## cubic Li<sub>7</sub>MgCu<sub>4</sub>Ge<sub>3</sub>Si [P-43m, No. 215], (211) surface
r2SCAN+rVV10 results
E<sub>surf</sub>: 1.2 J/m^2

## tetragonal HfNb<sub>2</sub>Cu [P4/nmm, No. 129], (103) surface
DFT-r2SCAN results
E<sub>surf</sub>: 2.1 J/m^2

## monoclinic Zn<sub>7</sub>InCrSn<sub>3</sub>ON<sub>11</sub> [Pm, No. 6], (001) surface, nonmagnetic calculation
DFT-r2SCAN results
E<sub>surf</sub>: 0.9 J/m^2

## cubic dimolybdenum carbide [Pn-3m, No. 224], (221) surface
DFT-r2SCAN results
remark: perhaps lowered by a distortion
E<sub>surf</sub>: 0.0 J/m^2

## rhombohedral Ti<sub>3</sub>Be<sub>4</sub>C<sub>5</sub> [R-3m, No. 166], (0001) surface
DFT-r2SCAN results
E<sub>surf</sub>: 1.9 J/m^2

## ScCu2Al [Fm-3m], (221) surface
DFT-PBEsol results
E<sub>surf</sub>: 1.7 J/m^2

## cubic DyLuIrAu [F-43m, No. 216], (111) surface
DFT-r2SCAN results
E<sub>surf</sub>: 1.2 J/m^2

## rhombohedral RbFeF<sub>6</sub> [R-3, No. 148], (11-20) surface
r2SCAN+U results
E<sub>surf</sub>: 0.1 J/m^2

## tetragonal CsTaW<sub>2</sub>N<sub>6</sub> [I4<sub>1</sub>/amd, No. 141], (101) surface
DFT-r2SCAN results
E<sub>surf</sub>: 1.4 J/m^2

## tetragonal CaSn<sub>4</sub>Te<sub>5</sub> [I4/m, No. 87], (001) surface
r2SCAN+rVV10 results
E<sub>surf</sub>: 0.3 J/m^2

## monoclinic ordered Ba<sub>0.5</sub>Ca<sub>0.5</sub>N<sub>2</sub> [C2/m, No. 12], (112) surface
DFT-r2SCAN results
E<sub>surf</sub>: 0.6 J/m^2

## rhombohedral (S<sub>6</sub>)(As<sub>4</sub>O<sub>6</sub>) [R-3m, No. 166], (11-26) surface
r2SCAN+rVV10 results
E<sub>surf</sub>: 0.2 J/m^2

## RbKZn3Te4 [Ima2], (010) surface
r2SCAN+rVV10 results
E<sub>surf</sub>: 0.3 J/m^2

## orthorhombic SnBrF [P2<sub>1</sub>2<sub>1</sub>2<sub>1</sub>, No. 19], (011) surface
DFT-r2SCAN results
E<sub>surf</sub>: 0.1 J/m^2

## tetragonal ordered Y<sub>2</sub>In<sub>0.5</sub>Al<sub>0.5</sub>Si<sub>2</sub> [P4/m, No. 83], (130) surface
DFT-r2SCAN results
E<sub>surf</sub>: 1.1 J/m^2

## tetragonal ordered Hg<sub>0.5</sub>Zn<sub>0.5</sub>SiP<sub>2</sub> [I-4, No. 82], (103) surface
DFT-r2SCAN results
remark: may be polar
E<sub>surf</sub>: 0.9 J/m^2